Simulation summary

Within r²SCAN, CaW₂B₆ [No. 71] is found to have a magnetic moment of 0.00 μ_B/atom.
LiSrN [No. 131] was studied in optB86b-vdW, where its magnetic moment equals 0.00 μ_B/atom.
Li₂BaSnS₄ [No. 121] was studied in r²SCAN, where its magnetic moment equals 0.00 μ_B/atom.
Within r²SCAN, Be₂As₂Te [No. 17] is found to have a magnetic moment of 0.00 μ_B/atom.
Within r²SCAN, NaLuHg2O4 [C2/c] is found to have a magnetic moment of 0.00 μ_B/atom.
Within r²SCAN, BaNiH₃ [No. 221] is found to have a magnetic moment of 0.00 μ_B/atom.
Within r2SCAN+D4, ZrPO₃N [No. 9] is found to have a magnetic moment of 0.00 μ_B/atom.
AgCd₂TaF₆ [No. 162] was studied in r2SCAN+rVV10, where its magnetic moment equals 0.00 μ_B/atom.
Within r²SCAN, MgCoH₂ [No. 123] is found to have a magnetic moment of 0.00 μ_B/atom.
Within r²SCAN, Cs2ZrCl6 [Fm-3m] is found to have a magnetic moment of 0.00 μ_B/atom.
Zr₅Si₃ [No. 140] was studied in r²SCAN, where its magnetic moment equals 0.00 μ_B/atom.
Within r2SCAN+rVV10, P₂O₅ [No. 43] is found to have a magnetic moment of 0.00 μ_B/atom.
Within r²SCAN, RbGaO₂ [No. 122] is found to have a magnetic moment of 0.00 μ_B/atom.
HgNiS₂ [No. 14] was studied in r2SCAN+rVV10, where its magnetic moment equals 0.00 μ_B/atom.
Within r²SCAN, K3Si3B2O10Cl [I-4] is found to have a magnetic moment of 0.00 μ_B/atom.
Within r2SCANh, Ca₂CoMnO₆ [No. 148] is found to have a magnetic moment of 0.00 μ_B/atom.
Within r²SCAN, Mg4Cd2In2Te [I4/mmm] is found to have a magnetic moment of 0.00 μ_B/atom.
K₂InTaSe₄ [No. 121] was studied in r2SCAN+rVV10, where its magnetic moment equals 0.00 μ_B/atom.
HfTiN2 [P63/mmc] was studied in r²SCAN, where its magnetic moment equals 0.00 μ_B/atom.
Within GGA-PBEsol, perovskite CaCoH₃ is found to have a magnetic moment of 0.00 μ_B/atom.
Within r²SCAN, CaZn₂AsP [No. 62] is found to have a magnetic moment of 0.00 μ_B/atom.
NaF [No. 63] was studied in r2SCAN+rVV10, where its magnetic moment equals 0.00 μ_B/atom.
Within r²SCAN, Mn₃CuAu [No. 129] is found to have a magnetic moment of 0.00 μ_B/atom.
Within r2SCAN+rVV10, Ba₃SbF₄ [No. 123] is found to have a magnetic moment of 0.00 μ_B/atom.
Within r²SCAN, Li3VS4 [P-43m] is found to have a magnetic moment of 0.00 μ_B/atom.
Within r2SCAN+rVV10, HfOS [No. 198] is found to have a magnetic moment of 0.00 μ_B/atom.
BaRu₂Sb₂ [No. 139] was studied in r²SCAN, where its magnetic moment equals 0.00 μ_B/atom.
1T-SiTe₂ was studied in r2SCAN+D4, where its magnetic moment equals 0.00 μ_B/atom.
Within r2SCAN+rVV10, ZrRhSb [No. 216] is found to have a magnetic moment of 0.00 μ_B/atom.
ordered Hg₀.₅Cd₀.₅P₂ [No. 7] was studied in r2SCAN+rVV10, where its magnetic moment equals 0.00 μ_B/atom.
Within r2SCAN+rVV10, Be₃AsP [No. 9] is found to have a magnetic moment of 0.00 μ_B/atom.
Within r²SCAN, PtSiSb [No. 14] is found to have a magnetic moment of 0.00 μ_B/atom.